DFT-r2SCAN predicts that sodium mercury platinum oxide (Na4HgPt3O8) in #12 has a ΔE_hull of 62 meV per atom, an E_coh per atom of 3.86 eV per atom, a ρ_calc of 8.38 g/cm³ and a ΔE_f with SOC of -1.080 eV per atom.

DFT-r2SCAN predicts that NaBOB in #63 has an electron density-of-states effective mass of 6.7 m0, an electron effective density of states (Nc) at 300 K of 4.4e+20 cm^-3, an energy separation to the next conduction band of 0.00 eV, an effective hole mass of 11 m0, a hole density-of-states effective mass of 13 m0 and a N_V (300 K) of 1.2e+21 cm^-3.